DFT results

[RPBE//rev-vdW-DF2] elementary step BHOC(CH3)(CHC(CH3)(O))* → BOC(CH3)(CHC(CH3)(O))* + H* over the Co(0001) slab (remark: not checked against measurements): reaction energy (each species adsorbed separately) = 0.05 eV
[PBEsol on r²SCAN+rVV10 geometries] ferroelectric o-phase (Pca21) Hf0.5Zr0.5O2 (001) layer between two grounded Mo (110) contacts, 8 cation planes thick, ordered alloy, bcc Mo strained to fit the film, abrupt single-domain model, polarization counted from cubic fluorite, with La in place of all the outermost cations and 1/2 O removed for each outermost cation at its top interface, at the bottom electrode (remark: the same calculation in r2SCAN+rVV10 missed its lab check; includes any change in the interface's bonding): change in the electron barrier on polarization switching (pointing away from the electrode minus toward it) = 0.14 eV